{"formula": "BaRh2In9", "sg": "P6/mmm", "case": "Hg on the In site (10-fold site), 1 in every 18 substituted", "xc": "r2SCAN", "lattice constant a [Å]": 8.885, "lattice constant c [Å]": 4.295, "mean distance from the doped site to its 10 nearest neighbours [Å]": 3.230, "change in volume per atom [%]": -0.359}
{"formula": "SrInB2O6", "sg": "R-3", "case": "Ge on the B site, 1 in every 8 substituted", "xc": "r2SCAN", "density of states within about 0.4 eV of the Fermi level [states/eV per atom]": 0.431}
{"formula": "manganese mononitride", "sg": "Fm-3m", "case": "Cl on the N site, 1 in every 16 substituted", "xc": "HISS", "remark": "not the ground state", "net spin moment of the cell [μB]": 63.56, "largest spin moment on one atom [μB]": 3.749}
{"formula": "BaAu12", "sg": "C2/m", "case": "neutral He interstitial, 26-atom cell, Au-rich", "xc": "PET-OMAD-S (machine-learned potential)", "formation energy [eV]": 2.14}
{"formula": "CaZn2Sb2", "sg": "Amm2", "case": "P on the Sb site (8-fold site), 1 in every 12 substituted", "xc": "r2SCAN+SOC", "remark": "doubtful: it includes the strain energy of another functional's geometry", "substitution energy [eV]": -0.22}
{"formula": "MnHgSe2", "sg": "P6_3/mmc", "case": "neutral vacant Mn site, 32-atom supercell", "xc": "r2SCAN", "density of states within about 0.4 eV of the Fermi level [states/eV per atom]": 0.304, "spin polarisation near the Fermi level [%]": 22.73, "net spin moment of the cell [μB]": 18.3, "largest spin moment on one atom [μB]": 3.411}
{"formula": "SrRh2Ga2", "sg": "I4/mmm", "xc": "HSE06", "remark": "doubtful: it includes the strain energy of another functional's geometry", "formation energy [eV/atom]": -0.84}
{"formula": "UPd2Ge2", "sg": "I4/mmm", "case": "(100) slab, 4.1-Å-thick slab", "xc": "LDA", "remark": "not the ground state", "density of states within about 0.2 eV of the Fermi level [states/eV per atom]": 2.156, "spin polarisation near the Fermi level [%]": 67.85}
{"formula": "Mg4RhGa", "sg": "I4/mcm", "case": "neutral vacant Ga site, 24-atom supercell", "xc": "mBEEF", "density of states within about 0.4 eV of the Fermi level [states/eV per atom]": 0.400}
{"formula": "Mn3Ga2Al", "sg": "Cmmm", "case": "(100) surface, 5.7 Å film", "xc": "PBEsol", "density of states within about 0.2 eV of the Fermi level [states/eV per atom]": 0.879, "spin polarisation near the Fermi level [%]": -0.55, "largest spin moment on one atom [μB]": 3.032}
{"formula": "Ca2In8Ga", "sg": "Cmmm", "case": "Cd on the In site (site 3 of 3), 1 in every 24 substituted", "xc": "r2SCAN+D3(BJ)-ATM", "substitution energy [eV]": 0.04}
{"formula": "CaY4Rh5", "sg": "P4/mmm", "case": "(101) slab, 10.0-Å-thick slab", "xc": "optB88-vdW", "remark": "doubtful: it includes the strain energy of another functional's geometry", "surface energy [J/m2]": 1.90}
{"formula": "TiNb3Co8", "sg": "P3m1", "case": "Zr on the Nb site (next to 12 Co and 4 Nb), 1 in every 9 substituted", "xc": "r2SCAN", "remark": "doubtful", "substitution energy [eV]": -0.14}
{"formula": "LiMgFeO3", "sg": "C2", "case": "neutral vacant Li site, 36-atom supercell, elemental reference states", "xc": "r2SCAN", "formation energy [eV]": 3.95}
{"formula": "WMo2Se2Te4", "sg": "P3m1", "case": "P on the Te site (site 2 of 4), 1 in every 28 substituted", "xc": "HISS", "remark": "doubtful", "calculated widest gap near the Fermi level [eV]": 0.576}
{"formula": "CoCu4", "case": "(0001) film, about 10 Å thick ({111} on the underlying cubic axes), with Ag for the outermost Cu", "xc": "HSE06", "density of states within about 0.2 eV of the Fermi level [states/eV per atom]": 0.248, "spin polarisation near the Fermi level [%]": -2.09, "largest spin moment on one atom [μB]": 2.115}
{"formula": "Cu2SiSe3", "sg": "Cc", "case": "(010) surface, 17.4 Å film", "xc": "r2SCAN", "surface energy [J/m2]": 0.39}
{"formula": "Y5Ir2Sb", "sg": "Fmmm", "case": "neutral Y vacancy (3-fold site), 32-atom cell", "xc": "PBEsol", "density of states within about 0.4 eV of the Fermi level [states/eV per atom]": 0.856}
{"formula": "boron monoselenide", "sg": "P-3m1", "case": "2D form, 1 monolayer", "xc": "r2SCAN+D3(BJ)", "cleavage energy [J/m2]": 0.28}
{"formula": "LaPd4In2", "case": "slab model of the (101) surface, thickness: approx. 9 Å, indexing: ordered cell, substitution: Cd for outermost In", "xc": "PBEsol", "density of states within about 0.2 eV of the Fermi level [states/eV per atom]": 0.570}
{"formula": "TaZn7", "sg": "Fm-3m", "case": "neutral Ta-on-Zn antisite (next to 12 Zn), 32-atom cell, Ta-rich", "xc": "HSE06", "remark": "doubtful: it includes the strain energy of another functional's geometry", "formation energy [eV]": -0.04}
{"formula": "A-site-ordered perovskite LaRu4Cu3O12", "case": "N on the O site, 1 in every 24 substituted", "xc": "HSE06", "remark": "doubtful: the cells may differ in a second way, such as a distortion that only some of them made, so their differences needn't come from the stated change", "substitution energy [eV]": 1.66}
{"formula": "VTc", "sg": "Pm-3m", "case": "(110) slab, 10.6-Å-thick slab", "xc": "r2SCAN", "density of states within about 0.2 eV of the Fermi level [states/eV per atom]": 0.656}
{"formula": "Ba2Au5Ga", "sg": "I4mm", "case": "(100) slab, 16.3-Å-thick slab", "xc": "HSE12", "remark": "doubtful", "density of states within about 0.2 eV of the Fermi level [states/eV per atom]": 0.256}